DFT results

Calculations on SrTaIr [P4/nmm, #129] with DFT (r2SCAN) yield a c-axis resistivity–mean free path product of 120.7 10⁻¹⁶ Ω m².

Calculations on HfAu2Zn [P4/mmm] with DFT (PBEsol) yield a c-axis resistivity–mean free path product of 14.71 10⁻¹⁶ Ω m².

Calculations on Ti2Mo2GeSi [P4mm, #99] (fixed Ti2V2GeSi cell) with DFT (r2SCAN) yield a c-axis resistivity–mean free path product of 19.26 10⁻¹⁶ Ω m².

Calculations on TiRh3In2 [P4/mmm, #123] with DFT (r2SCAN) yield a c-axis resistivity–mean free path product of 10.24 10⁻¹⁶ Ω m².